First-principles data

When MgPdCd (P6$_3$/mmc, no. 194) is calculated with r2SCAN meta-GGA, the ρ is 7.71 g/cc, the E$_{hull}$ (compound itself excluded from the hull) is 28 meV atom⁻¹, the atomisation energy per atom is 2.75 eV per atom and the total density of states (TDOS) at E$_F$ is 0.34 per eV per atom.
When GaSe (I4/mcm, no. 140) is calculated with r2SCAN+rVV10, the ρ is 5.33 g/cc, the E$_{hull}$ (compound itself excluded from the hull) is 208 meV atom⁻¹ and the atomisation energy per atom is 3.33 eV per atom. When GaSe (hexagonal) is measured, the density is 5.03 g/cm³ (300 K).
When LaAg2Al3 (P6/mmm) is calculated with r2SCAN meta-GGA, the ρ is 6.07 g/cc, the E$_{hull}$ (compound itself excluded from the hull) is -14 meV atom⁻¹, the atomisation energy per atom is 3.82 eV per atom and the total density of states (TDOS) at E$_F$ is 0.29 per eV per atom.
When Hg$_8$Cd$_{23}$ReTe$_{32}$ (P-42m, no. 111) is calculated with r2SCAN+rVV10, the ρ is 6.36 g/cc, the E$_{hull}$ (compound itself excluded from the hull) is 61 meV atom⁻¹, the atomisation energy per atom is 2.30 eV per atom and the total density of states (TDOS) at E$_F$ is 0.00 per eV per atom.
We ran r2SCAN meta-GGA on MgSiO$_3$ ilmenite and found that its ρ is 3.80 g/cc, its E$_{hull}$ (compound itself excluded from the hull) is 109 meV atom⁻¹ and its atomisation energy per atom is 5.94 eV per atom. In experiments on it, the density is 3.82 g/cm³ (ilmenite, single crystal).
When ZnAlAsS (Pmn2$_1$, no. 31) is calculated with r2SCAN+rVV10, the ρ is 3.94 g/cc, the E$_{hull}$ (compound itself excluded from the hull) is 2 meV atom⁻¹ and the atomisation energy per atom is 3.68 eV per atom.
When Ho$_5$Si$_3$C (P6$_3$/mcm, no. 193) is calculated with r2SCAN meta-GGA, the ρ is 7.87 g/cc, the E$_{hull}$ (compound itself excluded from the hull) is 34 meV atom⁻¹ and the total density of states (TDOS) at E$_F$ is 0.70 per eV per atom.
We ran r2SCAN meta-GGA on Ti$_6$ON$_5$ (C2/m, no. 12) and found that its ρ is 5.41 g/cc, its E$_{hull}$ (compound itself excluded from the hull) is 3 meV atom⁻¹, its atomisation energy per atom is 6.66 eV per atom and its total density of states (TDOS) at E$_F$ is 0.49 per eV per atom.
When rock-salt SnAs is calculated with r2SCAN meta-GGA, the ρ is 6.77 g/cc, the E$_{hull}$ (compound itself excluded from the hull) is 29 meV atom⁻¹, the atomisation energy per atom is 3.11 eV per atom and the total density of states (TDOS) at E$_F$ is 0.31 per eV per atom.
When Ho$_2$Te$_5$ (Cmcm, no. 63) is calculated with rev-vdW-DF2, the ρ is 7.90 g/cc, the E$_{hull}$ (compound itself excluded from the hull) is 4 meV atom⁻¹ and the total density of states (TDOS) at E$_F$ is 0.18 per eV per atom.
When Ba$_3$P$_2$O$_6$ (R-3m, no. 166) (no spin) is calculated with r2SCAN meta-GGA, the ρ is 4.56 g/cc and the atomisation energy per atom is 5.13 eV per atom.
When kesterite Cu2ZnSnSe4 (I-4) is calculated with r2SCAN+rVV10, the ρ is 5.72 g/cc, the E$_{hull}$ (compound itself excluded from the hull) is 8 meV atom⁻¹ and the atomisation energy per atom is 3.49 eV per atom. When it is measured, the density is 5.671 g/cm³ (tetragonal, single crystal, grown by Bridgman method, X-ray density).
We ran r2SCAN meta-GGA on Tb$_4$Zn$_5$Ge$_6$ (Cmc2$_1$, no. 36) and found that its ρ is 7.61 g/cc, its E$_{hull}$ (compound itself excluded from the hull) is 97 meV atom⁻¹ and its total density of states (TDOS) at E$_F$ is 0.23 per eV per atom.
We ran HSEsol on Zn16SnSi16Sb31 (C2) and found that its ρ is 5.21 g/cc and its E$_{hull}$ (compound itself excluded from the hull) is 57 meV atom⁻¹.
When K$_2$SrIn$_7$ (Cmcm, no. 63) is calculated with r2SCAN meta-GGA, the ρ is 5.34 g/cc, the E$_{hull}$ (compound itself excluded from the hull) is -8 meV atom⁻¹, the atomisation energy per atom is 2.41 eV per atom and the total density of states (TDOS) at E$_F$ is 0.24 per eV per atom.
When Ca$_2$Cu$_3$AlGe$_4$ (P-4m2, no. 115) is calculated with r2SCAN meta-GGA, the ρ is 5.53 g/cc, the E$_{hull}$ (compound itself excluded from the hull) is 11 meV atom⁻¹, the atomisation energy per atom is 3.92 eV per atom and the total density of states (TDOS) at E$_F$ is 0.22 per eV per atom.